DFT results

## RhSi (Pnma), antisite mixing between the sublattices, long-range order parameter S = 0.90, with 1 fully ordered and 0 fully disordered
DFT (PBEsol) results
remark: a cell changed shape, which a film might not allow
typical d_NN(Rh–Rh): 2.81 Å
typical nearest-neighbor distance from Rh to Si: 2.38 Å
typical d_NN(Si–Si): 2.64 Å

## amorphous Rh20Al80, melt-quenched
DFT (PBEsol) results
remark: a learned potential made the glass
Rh-to-closest-Rh separation (typ.): 3.36 Å
typical nearest-neighbour distance from Rh to Al: 2.46 Å
Al-to-closest-Al separation (typ.): 2.66 Å